[r²SCAN] CaHf₂F₁₁ (Ibam): slope of ln(magnetic moment) vs. ln(volume) = 0.04, B = 59.3 GPa
[r²SCAN] MnPd4Cu3 (P4/mmm): slope of ln(magnetic moment) vs. ln(volume) = 0.27, B = 163 GPa